Simulation summary

Crystal	System	Theory	Remark	Initial-state energy relative to the neutral dangling bond, gas-phase H2 and a hole at the 4H-SiC valence-band maximum [eV]	TS energy w.r.t. neutral DB + H2(g) + h⁺ at E_VBM(4H-SiC) [eV]	Final-state energy vs. isolated neutral dangling bond + H2(g) + hole at the VBM of 4H-SiC [eV]
Si dangling bond back-bonded to three C atoms near the SiO2/4H-SiC(11-20) interface	0.8 Å into the 4H-SiC from interface 1, total charge +1, reaction: Si-H + H on an anion → bare Si + H2	HISS	one path at one site in one model; the H2 is bound to the site; the same calculation in HSE06 missed its lab check	-3.03	-1.99	-2.13